| compound | space group | system | functional | result |
|---|---|---|---|---|
| Ca2AlCrF10 | P-1 | at 3 GPa | PBEsol | atomic volume 12.7 A^3/atom |
| rhombohedral ScGe3O6H3 | #160 | at 1.5 GPa | r²SCAN | atomic volume 13.2 A^3/atom |
| orthorhombic C2N2Te2 | #19 | - | HSE06+D3 | calculated direct gap E_g,dir 3.226 eV |
| orthorhombic Ir4V2Ti2ScY | #21 | -3% biaxial strain in the (001) plane | PBEsol | N(E) within ~0.2 eV of E_F 0.660 states/eV per atom; E_strain 25.32 meV/atom; average in-plane normal stress (+ tensile, − compressive) -7.618 GPa |